Computed values

Q: What does HISS give for fluorine substituting for oxygen in amorphous InGaZnO4 generated with a cooling rate of 3 K/ps (at an O site originally bonded to In at 2.06 Å, In at 2.09 Å, In at 2.10 Å) (remark: a learned potential made the glass; not checked against measurements; one site in one model)?
A: The Fermi level, counted upwards from the conduction band minimum, at which the ion takes two electrons and parts into a neutral O vacancy and a distant ion (charge +1) is 0.22 eV.